{"compound": "Ba3NCl3", "space_group": "C2/m", "method": "r²SCAN+rVV10", "ΔEf [eV/atom]": -2.19}
{"compound": "KNpH2Br8", "space_group": "P-1, #2", "method": "r²SCAN+rVV10", "ΔEf [eV/atom]": -1.07}
{"compound": "BaMg3Rh", "space_group": "Pm-3m, #221", "method": "DFT (r2SCAN)", "ΔEf [eV/atom]": -0.28}
{"compound": "Ba2NdCu3O6", "space_group": "P4/mmm, #123", "method": "r²SCAN+U", "ΔEf [eV/atom]": -2.15}
{"compound": "CsTaPS6", "space_group": "P21/c, #14", "method": "r²SCAN+rVV10", "ΔEf [eV/atom]": -0.92}
{"compound": "Ba6NiPd", "space_group": "P-31c", "method": "DFT (r2SCAN)", "ΔEf [eV/atom]": -0.14}
{"compound": "C7H3KN2O6", "space_group": "C2/c, #15", "method": "r²SCAN+rVV10", "ΔEf [eV/atom]": -0.43}
{"compound": "Fr4RbHg3F12", "space_group": "Im-3m, #229", "method": "DFT (r2SCAN)", "ΔEf [eV/atom]": -2.26}
{"compound": "Sr3Pd3Al2", "space_group": "Pnma, #62", "method": "DFT (r2SCAN)", "ΔEf [eV/atom]": -0.68}
{"compound": "C9H15NO2", "space_group": "P1, #1", "method": "r²SCAN+rVV10", "ΔEf [eV/atom]": -0.28}
{"compound": "Y6PtBi2", "space_group": "P-62m, #189", "method": "r²SCAN+rVV10", "ΔEf [eV/atom]": -0.86}
{"compound": "Pd4Ga3", "space_group": "R-3, #148", "method": "DFT (r2SCAN)", "ΔEf [eV/atom]": -0.61}
{"compound": "SrCuAs2", "space_group": "Cmcm", "method": "DFT (r2SCAN)", "ΔEf [eV/atom]": -0.71}
{"compound": "Ca2NiRhSn4", "space_group": "Amm2, #38", "method": "DFT (r2SCAN)", "ΔEf [eV/atom]": -0.59}
{"compound": "silver thioarsenate (Ag3AsS4)", "space_group": "P-43n, #218", "method": "DFT (r2SCAN)", "ΔEf [eV/atom]": -0.12}
{"compound": "CsRb2HgF6", "space_group": "P21/c, #14", "method": "DFT (r2SCAN)", "ΔEf [eV/atom]": -2.31}